| Formula | Case | Theory | Remark | Result |
|---|---|---|---|---|
| amorphous Al$_{2}$O$_{3}$ with 7.2 OH/nm² | MoO2Cl2 adsorbed on a full inhibitor layer of (dimethylamino)dimethyl(3,3,3-trifluoropropyl)silane (bound by SiMe2(C2H4CF3)(NMe2) + H* → SiC5H10F3* + C2H7N; 1.8 per nm²), less one molecule per cell,, in-plane cell area 1.11 nm², pressure of the gas 10 Pa | transition-state theory on ωB97M-V//r²SCAN+rVV10 | not checked against measurements; one patch of a glass that a learned potential made; the slab has a lower form; with estimated vibrations | log10 of the equilibrium fractional coverage by the intact molecule, ignoring reactions (400 °C) -2.8 |
| bare Mo(110) | reaction C9H13O3Si* + H2 → SiPh(OMe)3 + H* at a full inhibitor layer of trimethoxy(phenyl)silane (bound by SiPh(OMe)3 → SiC9H13O3* + ½ H2; 1.3 per nm²), 1.54 nm² cell | optB88-vdW//r²SCAN+rVV10 | r2SCAN+rVV10 missed its lab check on layers' densities and losses | reaction energy (from the separated reactants to the adsorbed products) -0.92 eV; reaction energy (from the separated reactants to the separated products) 2.68 eV; desorption energy of the gaseous product 3.60 eV |
| bare (100) face of TiN | MoO2Cl2 adsorbed on a full inhibitor layer of 2,2,6,6-tetramethyl-3,5-heptanedione (enol) (bound by Hthd → C11H19O2* + ½ H2; 1.7 per nm²), in-plane cell area 1.78 nm², pressure of the gas 10 Pa | transition-state theory on optB88-vdW//r²SCAN+rVV10 | not checked against measurements; it binds more strongly between the inhibitors; its electronic state is in doubt; the adsorbed precursor is ionized, so this holds only at about one per cell; with estimated vibrations | log10 of the equilibrium fractional coverage by the intact molecule, ignoring reactions (400 °C) -3.3 |
| amorphous WO3 with 4.1 OH per nm² (a model of tungsten's native oxide) | H2 adsorbed on a full inhibitor layer of butylphosphonic acid (bound by BuPO3H2 + OH* → PC4H10O3* + H2O; 1.4 per nm²), 1.46 nm² cell | transition-state theory on optB88-vdW//r²SCAN+rVV10 | r2SCAN+rVV10 missed its lab check on layers' densities and losses; one patch of a glass that a learned potential made | log10 of the rate constant of molecular desorption in s⁻¹ (150 °C) 12.9; log10 of the rate constant of molecular desorption in s⁻¹ (250 °C) 13.0; log10 of the rate constant of molecular desorption in s⁻¹ (350 °C) 13.0; log10 of the rate constant of molecular desorption in s⁻¹ (450 °C) 13.0 |
| clean Pt(111) | reaction [C5H4N]* + MoO2Cl2 → Cl* + [C5H4N]MoO2Cl* at a full inhibitor layer of pyridine (bound by pyridine → C5H4N* + ½ H2; 4.2 per nm²), in-plane cell area 1.67 nm², pressure of the gas 10 Pa | transition-state theory on r²SCAN+rVV10 | not checked against measurements; an unconfirmed saddle; the adsorbed precursor is ionized, so this holds only at about one per cell; the product can fall back, so it assumes a further step that takes 1 s; with estimated vibrations | log10 of the net rate per site in s⁻¹, ignoring competing reactions (250 °C) -17.1; log10 of the net rate per site in s⁻¹, ignoring competing reactions (400 °C) -16.2; log10 of the net rate per site in s⁻¹, ignoring competing reactions (550 °C) -15.6 |
| clean Ta(110) | reaction Ru(EtCp)2 → C14H17Ru* + H* (by C-H scission; Ru(EtCp)2 = bis(ethylcyclopentadienyl)ruthenium), lateral cell area: 1.23 nm² | RPBE//r²SCAN+rVV10 | r2SCAN+rVV10 missed its lab check on barriers | transition-state energy (relative to the separated reactants) -0.48 eV |
| amorphous SiO$_{2}$ with 4.1 OH/nm² | reaction [C8H17O3P]H* + Ru(EtCp)2 → [C8H17O3P]Ru(EtCp)* + EtCpH (Ru(EtCp)2 = bis(ethylcyclopentadienyl)ruthenium) at a full inhibitor layer of octylphosphonic acid (bound by OctPO3H2 + OH* → PC8H18O3* + H2O; 4.1 per nm²), less one molecule per cell,, lateral cell area: 1.45 nm² | r²SCAN+rVV10 | not checked against measurements; one patch of a glass that a learned potential made; the reference layer relaxed to a lower form; the slab has a lower form | reaction energy (from the separated reactants to the adsorbed products) 1.51 eV |
| model native oxide of Mo: a-MoO$_{3}$, 4.1 OH nm⁻² | reaction O-H* + Ru(tmm)(CO)3 → O-Ru(CO)3(tmm·H)* (Ru(tmm)(CO)3 = tricarbonyl(trimethylenemethane)ruthenium) at a full inhibitor layer of ethanol (bound by EtOH + OH* → C2H5O* + H2O; 3.4 per nm²), lateral cell area: 1.46 nm² | HSE06-D3(BJ)//r²SCAN+rVV10 | not checked against measurements; one patch of a glass that a learned potential made | reaction energy (from the separated reactants to the adsorbed products) -1.05 eV |
| bare Co(0001) | tricarbonyl(trimethylenemethane)ruthenium adsorbed on a full inhibitor layer of butylphosphonic acid (bound by BuPO3H2 → PC4H10O3* + ½ H2; 5.4 per nm²), less one molecule per cell,, 1.47 nm² cell | rev-vdW-DF2//r²SCAN+rVV10 | not checked against measurements | molecular adsorption energy (negative if bound) -0.59 eV |
| bare cubic TaN(100), distorted | MoCl5 adsorbed, 1.54 nm² cell | RPBE//r²SCAN+rVV10 | not checked against measurements; a structure isn't fully relaxed; includes a rearrangement of the surface; its electronic state is in doubt; the ideal slab's distortion is peculiar to this cell | molecular adsorption energy (negative if bound) -5.55 eV |
| wz-CoO(0001) with 5.7 bridging OH nm⁻², as a model of the native oxide on cobalt | reaction O-H* + Ru(tmm)(CO)3 → O-Ru(CO)3(tmm·H)* (Ru(tmm)(CO)3 = tricarbonyl(trimethylenemethane)ruthenium) at a full inhibitor layer of butylphosphonic acid (bound by BuPO3H2 → PC4H10O3* + H*; 2.8 per nm²), less one molecule per cell,, in-plane cell area 1.40 nm², pressure of the gas 10 Pa | transition-state theory on rev-vdW-DF2//r²SCAN+rVV10 | not checked against measurements; the reference layer relaxed to a lower form; this method nearly closes the oxide's gap; with estimated vibrations | Arrhenius activation energy of the reaction from the adsorbed state (250 °C) 1.43 eV; log10 of the rate constant of the reaction from the adsorbed state in s⁻¹ (250 °C) -0.8; log10 of the reverse rate constant in s⁻¹ (250 °C) 3.6; log10 of the forward rate per site in s⁻¹, ignoring the reverse reaction (250 °C) -7.3 |
| hydroxylated (0001) surface of hexagonal La$_{2}$O$_{3}$ with 10.0 OH groups per nm² | reaction [C6H5N]H* + Hf(NMe2)4 → [C6H5N]Hf(NMe2)3* + HNMe2 (Hf(NMe2)4 = tetrakis(dimethylamido)hafnium) at a full inhibitor layer of aniline (bound by aniline + OH* → C6H6N* + H2O; 3.3 per nm²), less one molecule per cell,, lateral cell area: 1.20 nm² | ωB97M-V//r²SCAN+rVV10 | not checked against measurements; the slab has a lower form; the surface has many forms, and lower ones may exist | transition-state energy (relative to the separated reactants) 0.34 eV; activation barrier (from the adsorbed state) 1.39 eV; reaction energy (from the separated reactants to the adsorbed products) -0.15 eV; reaction energy (from the separated reactants to the separated products) -0.17 eV |
| bare Ru(10-10) | reaction Ru(EtCp)2 → C14H17Ru* + H* (by C-H scission; Ru(EtCp)2 = bis(ethylcyclopentadienyl)ruthenium) at a full inhibitor layer of (dimethylamino)trimethylsilane (bound by SiMe3(NMe2) → SiC5H14N* + ½ H2; 2.2 per nm²), less one molecule per cell,, 0.92 nm² cell | r²SCAN+rVV10 | r2SCAN+rVV10's magnetism here may be an artefact | reacting C-H distance at the transition state 1.57 Å; reacting H-Ru distance at the transition state 1.66 Å; reacting C-Ru distance at the transition state 2.10 Å |
| clean W(110) | reaction HfCp2Cl2 → Hf(C5H5)2Cl* + Cl* (HfCp2Cl2 = dichlorobis(cyclopentadienyl)hafnium) at a full inhibitor layer of aniline (bound by aniline → C6H6N* + ½ H2; 2.7 per nm²), lateral cell area: 1.48 nm² | r²SCAN+rVV10 | not checked against measurements; the top may be a constrained point on the way into the layer | transition-state energy (relative to the separated reactants) -0.69 eV |
| amorphous Si$_{3}$N$_{4}$ film surface with NH$_{2}$ and NH site densities of 4.3 and 4.3 nm⁻², respectively | reaction N-H* + HfCp(NMe2)3 → N-Hf(C5H5)(NMe2)2* + HNMe2 (HfCp(NMe2)3 = (cyclopentadienyl)tris(dimethylamido)hafnium), in-plane cell area 1.16 nm², pressure of the gas 10 Pa | transition-state theory on rev-vdW-DF2//r²SCAN+rVV10 | this method missed its lab check on sticking probabilities; a lower, reacted state exists; its edge-sharing tetrahedra may be unusually reactive; one patch of a glass that a learned potential made; the slab has a lower form | log10 of the net rate per site in s⁻¹, ignoring competing reactions (150 °C) -0.6; log10 of the net rate per site in s⁻¹, ignoring competing reactions (250 °C) -1.3; log10 of the net rate per site in s⁻¹, ignoring competing reactions (350 °C) -1.8; log10 of the net rate per site in s⁻¹, ignoring competing reactions (450 °C) -2.1 |
| Si(100)-(2×1) with two Cl per dimer, one on each dimer atom | reaction Hf(NEtMe)4 → Hf(NEtMe)3* + NEtMe* (opening one of the surface's Si-Si bonds; Hf(NEtMe)4 = tetrakis(ethylmethylamido)hafnium), lateral cell area: 1.18 nm² | r²SCAN+rVV10 | this method missed its lab check on barriers; a higher saddle may lie on the way; a lower path may exist; an electron probably moves on adsorption; crowded by its periodic images | activation barrier (from the adsorbed state) 3.21 eV |
| amorphous Ta$_{2}$O$_{5}$ with adsorbed O-Mo(PhEt)(PhEt·H)* (OH density 4.7 per nm²) from the addition of bis(ethylbenzene)molybdenum to O-H* with no gas-phase byproduct | reaction Mo(PhEt)(PhEt·H)* + H2 → MoH(PhEt)(PhEt·H)* + H* (with that H on an atom that held the fragment), lateral cell area: 1.27 nm² | r²SCAN+rVV10 | one patch of a glass that a learned potential made; the precursor's own reaction is doubtful; the reference surface isn't in its lowest form; the slab has a lower form; the surface rearranged as it relaxed | length of the new H-O bond in the product 0.97 Å; length of the new Mo-H bond in the product 1.67 Å |
| amorphous Si2N2O with 1.7 NH2, 3.4 OH and 3.4 NH per nm² | bis(ethylcyclopentadienyl)ruthenium adsorbed on a full inhibitor layer of (dimethylamino)trimethylsilane (bound by SiMe3(NMe2) + H* → SiC3H9* + C2H7N; 2.5 per nm²), 1.18 nm² cell | rev-vdW-DF2//r²SCAN+rVV10 | not checked against measurements; one patch of a glass that a learned potential made; the slab has a lower form | molecular adsorption energy (negative if bound) -0.59 eV |
| amorphous TiO2 with 4.1 OH per nm², carrying the product of O-H* + Ru(chd)(CO)3 → O-Ru(CO)3(chd·H)* | H2 adsorbed, 1.46 nm² cell | ωB97M-V//r²SCAN+rVV10 | not checked against measurements; one patch of a glass that a learned potential made | molecular adsorption energy (negative if bound) -0.15 eV |
| hydroxylated ($\bar{1}$11) surface of monoclinic HfO$_{2}$ with terminal and bridging OH coverages of 2.3 and 2.3 nm⁻², respectively | reaction Hf(NMe2)4 → Hf(NMe2)3* + NMe2* (Hf(NMe2)4 = tetrakis(dimethylamido)hafnium) at a full inhibitor layer of (dimethylamino)trimethylsilane (bound by SiMe3(NMe2) + H* → SiC3H9* + C2H7N; 3.1 per nm²), in-plane cell area 1.31 nm², pressure of the gas 10 Pa | transition-state theory on HSE06-D3(BJ)//r²SCAN+rVV10 | not checked against measurements; from a constrained structure, not a true saddle; with estimated vibrations | log10 of the rate constant of the reaction from the adsorbed state in s⁻¹ (250 °C) -39.1 |
| bare C54-TiSi2(001) | reaction Hf(MeCp)2Me2 → Hf(MeCp)2Me* + Me* (Hf(MeCp)2Me2 = dimethylbis(methylcyclopentadienyl)hafnium), 1.57 nm² cell | r²SCAN+rVV10 | not checked against measurements; other bonds change too; the slab has a lower form | reaction energy (from the separated reactants to the adsorbed products) -1.97 eV |
| clean Rh(111) | reaction Hf(NMe2)4 → C8H23HfN4* + H* (by C-H scission; Hf(NMe2)4 = tetrakis(dimethylamido)hafnium), lateral cell area: 0.99 nm² | rev-vdW-DF2//r²SCAN+rVV10 | r2SCAN+rVV10 missed its lab check on barriers; crowded by its periodic images; its electronic state is in doubt; r2SCAN+rVV10's magnetism here may be an artefact | activation barrier (from the adsorbed state) 0.43 eV; transition-state energy (relative to the separated reactants) -2.85 eV |
| clean Cu(111) | tricarbonyl(trimethylenemethane)ruthenium adsorbed on a full inhibitor layer of 1-hexene (bound by BuCHCH2 → C6H11* + ½ H2; 2.7 per nm²), less one molecule per cell,, lateral cell area: 1.48 nm² | r²SCAN+rVV10 | the inhibitors move aside, over an unknown barrier | shortest distance from the molecule's C to the surface's Cu 2.06 Å; height of the precursor's Ru above the undisturbed layer's top heavy atom -2.6 Å; net Bader charge of the adsorbed molecule -0.85 e |
| OH-terminated disordered RuO$_{2}$ layer on Ru(0001) at 3.8 OH/nm², modelling native ruthenium oxide | reaction AlMe3 → C3H8Al* + H* (by C-H scission; AlMe3 = trimethylaluminium), lateral cell area: 1.57 nm² | RPBE//r²SCAN+rVV10 | not checked against measurements; a structure isn't fully relaxed; its electronic state is in doubt; one patch of a glass that a learned potential made; other bonds change too; the reference surface relaxed to a lower form | reaction energy (from the separated reactants to the adsorbed products) 0.18 eV |
| bare tetragonal W$_{2}$N(001), β-Mo$_{2}$N-type | reaction Ru(EtCp)2 → C14H17Ru* + H* (by C-H scission, with the H going to the surface's N; Ru(EtCp)2 = bis(ethylcyclopentadienyl)ruthenium), in-plane cell area 1.46 nm², pressure of the gas 10 Pa | transition-state theory on optB88-vdW//r²SCAN+rVV10 | r2SCAN+rVV10 missed its lab check on sticking probabilities; crowded by its periodic images; its electronic state is in doubt; the adsorbed molecule has a nearly broken bond; the product can fall back, so it assumes a further step that takes 1 s; the slab has a lower form; with estimated vibrations | log10 of the net rate per site in s⁻¹, ignoring competing reactions (150 °C) -12.6; log10 of the net rate per site in s⁻¹, ignoring competing reactions (250 °C) -10.1; log10 of the net rate per site in s⁻¹, ignoring competing reactions (350 °C) -8.4; log10 of the net rate per site in s⁻¹, ignoring competing reactions (450 °C) -7.2 |
| hydroxylated wurtzite ZnO(0001) (5.6 bridging OH/nm²) | (cyclopentadienyl)tris(dimethylamido)hafnium adsorbed, in-plane cell area 1.08 nm², pressure of the gas 10 Pa | transition-state theory on rev-vdW-DF2//r²SCAN+rVV10 | not checked against measurements; a lower, reacted state exists; includes a rearrangement of the surface; the adsorbed molecule has a nearly broken bond; the polar slab has an unscreened field | log10 of the equilibrium fractional coverage by the intact molecule, ignoring reactions (250 °C) -2.0 |
| bare (100) face of TiC | reaction Ru(dmbd)(CO)3 → Ru(dmbd)(CO)2* + CO* (Ru(dmbd)(CO)3 = tricarbonyl(2,3-dimethylbutadiene)ruthenium), in-plane cell area 1.21 nm², pressure of the gas 10 Pa | transition-state theory on rev-vdW-DF2//r²SCAN+rVV10 | this method missed its lab check on sticking probabilities; the product can fall back, so it assumes a further step that takes 1 s | log10 of the net rate per site in s⁻¹, ignoring competing reactions (150 °C) 2.4; log10 of the net rate per site in s⁻¹, ignoring competing reactions (250 °C) 2.0; log10 of the net rate per site in s⁻¹, ignoring competing reactions (350 °C) -0.7; log10 of the net rate per site in s⁻¹, ignoring competing reactions (450 °C) -2.7 |
| amorphous InGaZnO$_{4}$ with 6.9 OH/nm² | reaction RuCp2 → Ru(C5H5)* + C5H5* (RuCp2 = bis(cyclopentadienyl)ruthenium), in-plane cell area 1.16 nm², pressure of the gas 10 Pa | transition-state theory on optB88-vdW//r²SCAN+rVV10 | r2SCAN+rVV10 missed its lab check on sticking probabilities; one patch of a glass that a learned potential made; other bonds change too; the product can fall back, so it assumes a further step that takes 1 s; the saddle may be that of another motion; the slab has a lower form; with estimated vibrations | log10 of the net rate per site in s⁻¹, ignoring competing reactions (150 °C) -24.3; log10 of the net rate per site in s⁻¹, ignoring competing reactions (250 °C) -22.2; log10 of the net rate per site in s⁻¹, ignoring competing reactions (350 °C) -20.9; log10 of the net rate per site in s⁻¹, ignoring competing reactions (450 °C) -19.9 |
| (2×1)-reconstructed Si$_{0.5}$Ge$_{0.5}$(100) with each dimer atom capped by one H | SiCl4 adsorbed, in-plane cell area 1.22 nm², pressure of the gas 10 Pa | transition-state theory on optB88-vdW//r²SCAN+rVV10 | not checked against measurements; one random arrangement of the alloy | log10 of the equilibrium fractional coverage by the intact molecule, ignoring reactions (250 °C) -8.3 |
| hydroxylated m-ZrO$_{2}$($\bar{1}$11) surface (4.5 bridging OH/nm²) | reaction O-H* + Zr(NMe2)4 → O-Zr(NMe2)3* + HNMe2 (Zr(NMe2)4 = tetrakis(dimethylamido)zirconium) at a full inhibitor layer of acetylacetone (enol) (bound by Hacac + OH* → C5H7O2* + H2O; 3.0 per nm²), in-plane cell area 1.33 nm², pressure of the gas 10 Pa | transition-state theory on r²SCAN+rVV10 | not checked against measurements; the inhibitors move aside, over an unknown barrier; with estimated vibrations | log10 of the net rate per site in s⁻¹, ignoring competing reactions (150 °C) -32.0; log10 of the net rate per site in s⁻¹, ignoring competing reactions (250 °C) -27.5; log10 of the net rate per site in s⁻¹, ignoring competing reactions (350 °C) -24.4 |